Computed values

Ti2HfVSi8 (space group C222) / DFT-PBEsol / E_form: -0.63 eV per atom